With DFT-LDA, we obtain for gallium substituting for zinc ($\mathrm{Ga_{Zn}}$) in Ir$_3$Zn$_2$ (No. 166) (1 in 14) an average DOS within approximately ±0.4 eV of the Fermi level of 0.689 states/eV per atom. Calculations on iridium substituting for iron ($\mathrm{Ir_{Fe}}$) in Fe$_2$O$_9$RuSr$_3$ (No. 164) (1 in 6) with r²SCAN yield an average DOS within approximately ±0.4 eV of the Fermi level of 0.200 states/eV per atom, a near-E$_F$ spin polarization of 6.39 %, a net spin magnetization integrated over the cell of 32.37 μB and a maximum atom-resolved spin moment of 3.678 μB.